Simulation summary

With DFT-r2SCAN, we obtain for Ag4SnSiS6 (space group Cm, no. 8) a volume of 22.8 Å³ per atom.